Calculated properties

At the r²SCAN on r²SCAN+rVV10 geometries level, a freestanding HfO2 membrane with (101) faces and 5 cation layers, derived from the tetragonal P42/nmc polymorph (indexed with a = 3.6 Å, b = 3.6 Å, c = 5.2 Å, coverage of 4 H2O per 45 Å² on each surface) (remark: not checked against measurements; it may have no barrier to the lower form; only metastable) shows an energy relative to the bulk monoclinic (P21/c) phase and free H2O at 0 K of 42.9 meV per cation.

At the r²SCAN ΔSCF on r²SCAN+rVV10 geometries level, a surface O atom (bonded to Si, and to Si of the adsorbate; 0.4 Å below the adsorbate-free surface's top heavy atom) beside the adsorbed product of the step O-Si(nPr)Cl2* + H2O → O-Si(nPr)Cl(OH)* + HCl (earlier: Si(nPr)Cl3 binds at O-H and loses Cl as HCl) on a-SiO2 (4.1 OH/nm²) (θ = 0.69 nm⁻²) (remark: its lab check passed, but had no case like this; one small patch, and a learned potential made the glass; the surface is metastable, as it has a lower form; the product may have lower forms) shows a core-level O 1s binding energy (from the vacuum level of the adsorbate-free surface, calibrated to one measured line) of 538.08 eV, a core-level O 1s binding-energy shift (relative to the substrate's own line) of -0.13 eV, an initial-state part of the O 1s shift (relative to the substrate's own line) of -0.15 eV and a final-state (screening) part of the O 1s shift (relative to the substrate's own line) of 0.02 eV.